Simulation summary

compound & system & theory & remark & result \\
\hline
Ga$_{2}$O$_{3}$ with an amorphous structure & Ga atom (neighbours O at 1.81, 1.84, 1.85 and 1.87 Å; nearest metal Ga at 3.02 Å; 3.94 Å from the defect) at an O vacancy (charge +2; the missing O was bonded to 3 Ga; nearest metals Ga at 2.4 Å, Ga at 2.5 Å, Ga at 2.7 Å, Ga at 3.1 Å and Ga at 3.7 Å) & r²SCAN & such values missed their lab check; a learned potential made the glass; includes a lasting rearrangement of the glass & quadrupole coupling C_Q of ⁷¹Ga 10.2 MHz; field-gradient asymmetry η 0.86 \\
amorphous Ga-Zn oxide (Ga:Zn = 5:1) & Ga atom (bonded to 4 O at 1.85 to 1.90 Å), defect-free, quenched sample 3 & HSE06 on r2SCAN geometries & such values missed their lab check; a learned potential made the glass & quadrupole coupling C_Q of ⁷¹Ga 20.1 MHz \\
amorphous In-Ga mixed oxide with a molar In-to-Ga ratio of 1:2 & Ga atom (with a share of the trapped electrons; neighbours O at 1.85, 1.86 and 2.00 Å; nearest metal In at 2.79 Å; 1.47 Å from the defect) at an O vacancy (charge 0; the missing O was bonded to 2 In and 1 Ga; nearest metals Ga at 1.5 Å, In at 1.8 Å, In at 2.3 Å, Ga at 3.4 Å and Ga at 3.4 Å) & r²SCAN & such values missed their lab check; a learned potential made the glass & quadrupole coupling C_Q of ⁷¹Ga 19.5 MHz; field-gradient asymmetry η 0.52 \\
amorphous In-Ga mixed oxide with a molar In-to-Ga ratio of 1:5 & Ga atom (bonded to 4 O at 1.80 to 1.86 Å), pristine structure from quench run 3 & HSE06 on r2SCAN geometries & such values missed their lab check; a learned potential made the glass & quadrupole coupling C_Q of ⁷¹Ga 10.4 MHz \\
amorphous Ga-Zn mixed oxide with a molar Ga-to-Zn ratio of 2:1 & Ga atom (bonded to 4 O; 3.59 Å from the defect) at interstitial H (charge -1; as a hydroxyl; nearest metals Ga at 2.4 Å, Zn at 2.7 Å, Ga at 2.7 Å, Ga at 3.0 Å and Zn at 3.1 Å) & r²SCAN & such values missed their lab check; a learned potential made the glass; metals trap two of the electrons & quadrupole coupling C_Q of ⁷¹Ga 11.4 MHz; field-gradient asymmetry η 0.78 \\
amorphous Ga-Zn mixed oxide with a molar Ga-to-Zn ratio of 1:1 & Ga atom (bonded to 5 O at 1.81 to 2.07 Å), pristine structure from quench run 4 & HSE06 on r2SCAN geometries & such values missed their lab check; a learned potential made the glass & quadrupole coupling C_Q of ⁷¹Ga -18.0 MHz \\
In-Ga-Zn oxide (amorphous, 2:3:1 metal atomic ratio) & Ga atom (bonded to 4 O; 2.76 Å from the defect) at interstitial H (charge +1; as a hydroxyl; nearest metals Ga at 2.6 Å, Ga at 2.6 Å, In at 2.7 Å, Zn at 2.8 Å and Ga at 2.8 Å) & LAK on r2SCAN geometries & such values missed their lab check; a learned potential made the glass; includes a lasting rearrangement of the glass & quadrupole coupling C_Q of ⁷¹Ga 18.5 MHz \\
In-Ga-Zn oxide (amorphous, 1:1:2 metal atomic ratio) & Ga atom (bonded to 4 O; 3.93 Å from the defect) at interstitial H (charge -1; as H on metal; nearest metals Ga at 1.6 Å, In at 2.2 Å, Zn at 2.6 Å, Zn at 2.7 Å and Ga at 3.6 Å) & LAK on r2SCAN geometries & such values missed their lab check; a learned potential made the glass; usually not the lowest form at this charge; includes a lasting rearrangement of the glass; the sign means little, as η is near 1 & quadrupole coupling C_Q of ⁷¹Ga 7.9 MHz \\
amorphous In-Ga mixed oxide with a molar In-to-Ga ratio of 1:1 & Ga atom (bonded to 4 O and 1 H; to 4 O without the defect; 1.71 Å from the defect) at an O vacancy holding one H (charge +1; as H on metal; the missing O was bonded to 3 Ga; nearest metals Ga at 1.7 Å, Ga at 2.0 Å, Ga at 2.3 Å, Ga at 3.3 Å and In at 3.5 Å) & HSE06 on r2SCAN geometries & such values missed their lab check; a learned potential made the glass & quadrupole coupling C_Q of ⁷¹Ga -22.1 MHz \\
In-Ga-Zn oxide (amorphous, 1:4:1 metal atomic ratio) & Ga atom (bonded to 5 O; 2.46 Å from the defect) at an O vacancy (charge +2; the missing O was bonded to 1 In, 2 Ga and 1 Zn; nearest metals In at 2.4 Å, Ga at 2.5 Å, Zn at 2.7 Å, Ga at 2.8 Å and Zn at 3.2 Å) & r²SCAN & such values missed their lab check; a learned potential made the glass; includes a lasting rearrangement of the glass; the sign means little, as η is near 1 & quadrupole coupling C_Q of ⁷¹Ga 18.3 MHz; field-gradient asymmetry η 0.95 \\
amorphous In-Ga mixed oxide with a molar In-to-Ga ratio of 2:1 & Ga atom (bonded to 4 O at 1.81 to 1.92 Å), pristine structure from quench run 3 & r²SCAN & such values missed their lab check; a learned potential made the glass & quadrupole coupling C_Q of ⁷¹Ga 18.6 MHz; field-gradient asymmetry η 0.57 \\
In-Ga-Zn oxide (amorphous, 3:2:1 metal atomic ratio) & Ga atom (bonded to 4 O; 2.79 Å from the defect) at interstitial H (charge -1; as a hydroxyl; nearest metals Ga at 2.4 Å, In at 2.7 Å, Ga at 2.8 Å, Ga at 3.0 Å and Ga at 3.0 Å) & HSE06 on r2SCAN geometries & such values missed their lab check; a learned potential made the glass; metals trap two of the electrons, and in HSE06 such forms are almost never as stable as charge +1; the sign means little, as η is near 1 & quadrupole coupling C_Q of ⁷¹Ga -13.3 MHz \\
amorphous Ga-Zn mixed oxide with a molar Ga-to-Zn ratio of 1:2 & Ga atom (bonded to 4 O at 1.82 to 1.89 Å), pristine structure from quench run 6 & r²SCAN & such values missed their lab check; a learned potential made the glass & quadrupole coupling C_Q of ⁷¹Ga -11.2 MHz; field-gradient asymmetry η 0.86 \\
In-Ga-Zn oxide (amorphous, 1:3:6 metal atomic ratio) & Ga atom (bonded to 4 O at 1.82 to 1.91 Å), pristine structure from quench run 6 & HSE06 on r2SCAN geometries & such values missed their lab check; a learned potential made the glass & quadrupole coupling C_Q of ⁷¹Ga 19.1 MHz \\